DFT results

crystal & symmetry & functional & Im ε$_{inter}$ at ħω = 0.5 eV & Im ε$_{inter}$ at ħω = 0.75 eV & Im ε$_{inter}$ at ħω = 1 eV & Im ε$_{inter}$ at ħω = 1.25 eV & Im ε$_{inter}$ at ħω = 1.5 eV & Im ε$_{inter}$ at ħω = 2 eV \\
\hline
SrPd$_{5}$Si$_{3}$ & No. 63 & r²SCAN & 63 & 46 & 34 & 29 & 28 & 15 \\